DFT results

[GGA-PBE] Ni3Co5Fe8 in P2/m, -1.6% (001) biaxial strain: longest Co–neighbour distance in the first coordination sphere = 3.020 Å, strain perpendicular to the (001) plane = 2.095 %
[GGA-PBEsol] MnCoNi2 in Pmmm, -1.2% uniaxial strain along [100]: longest Co–neighbour distance in the first coordination sphere = 2.467 Å, average transverse strain = 0.287 %
[GGA-PBEsol] Mn2CoNiP2 in Pmn21, +4.5% biaxial strain in the (001) plane: longest Co–neighbour distance in the first coordination sphere = 2.769 Å, strain perpendicular to the (001) plane = -2.937 %
[PBE+D3(BJ)] SnCoH3 in Cmcm: longest Co–neighbour distance in the first coordination sphere = 1.624 Å
[LDA] Co2PtPdO4 in C2/m, -2% (010) biaxial strain: longest Co–neighbour distance in the first coordination sphere = 1.862 Å, strain perpendicular to the (010) plane = 1.923 %
[GGA-PBEsol] Al2NiCo in Pm, +1.6% (001) biaxial strain: longest Co–neighbour distance in the first coordination sphere = 3.036 Å, strain perpendicular to the (001) plane = -0.873 %
[GGA-PBEsol] Co2Ge in Pnma, +1% biaxial strain in the (010) plane: longest Co–neighbour distance in the first coordination sphere = 2.773 Å, strain perpendicular to the (010) plane = -0.920 %
[GGA-PBEsol] Co12NbTi3 in Cmmm, pressure: 10 GPa: longest Co–neighbour distance in the first coordination sphere = 2.493 Å, volumetric change = -3.673 %
[LDA] NiCoGe2 in Pmc21, ε_[010] = -1%, uniaxial: longest Co–neighbour distance in the first coordination sphere = 2.792 Å, average transverse strain = 0.331 %
[GGA-PBE] Ni2CoFe3 in Pmmm, pressure: 5 GPa: longest Co–neighbour distance in the first coordination sphere = 2.518 Å, volumetric change = -2.459 %
[r²SCAN] Co4GeSi3 in P21, ε_[010] = +3.6%, uniaxial: longest Co–neighbour distance in the first coordination sphere = 2.448 Å, average transverse strain = -1.209 %
[r²SCAN] Na2CoSnO4 in C2/m, +2% biaxial strain in the (001) plane: longest Co–neighbour distance in the first coordination sphere = 2.181 Å, strain perpendicular to the (001) plane = -1.208 %
[GGA-PBEsol] Co4B3 in C2/c, ε_[100] = +1%, uniaxial: longest Co–neighbour distance in the first coordination sphere = 2.233 Å, average transverse strain = -0.372 %
[GGA-PBEsol] Co2Pt2GeSi3 in Pm, -2.4% (001) biaxial strain: longest Co–neighbour distance in the first coordination sphere = 3.000 Å, strain perpendicular to the (001) plane = 2.418 %
[GGA-PBE] NiPtCoFe in Pmmm: longest Co–neighbour distance in the first coordination sphere = 2.615 Å
[GGA-PBEsol] Al10Co3PtRh in Pm, +0.75% (001) biaxial strain: longest Co–neighbour distance in the first coordination sphere = 2.696 Å, strain perpendicular to the (001) plane = -0.501 %